Calculated properties

When Pd2Co8Ni [C2/m, #12] is calculated with PET-OMat-S (machine-learned potential), the formation energy is 0.04 eV per atom.